Crystal, Space group, Method, Remark, Energy of mixing from Pb3SSe2 and Pb3STe2 in the C2/m structure [meV/atom]
Pb6S2Te3Se, C2, r2SCAN, doubtful: the cell and its end members may not have kept one structure, 6.245